Q: What does r2SCAN give for ZnS2O6F2 [#148]?
A: The average volume per atom is 13.9 Å³ per atom.

Task: estimate the r2SCAN+rVV10 result for half-Heusler ThPtSn.
Answer: average volume per atom 25.9 Å³ per atom

Q: What does r2SCAN give for Na2ZrO3 [C2/m]?
A: The average volume per atom is 12.4 Å³ per atom.

Q: What does r2SCAN+rVV10 give for RbLaPt4 [#164]?
A: The average volume per atom is 20.3 Å³ per atom.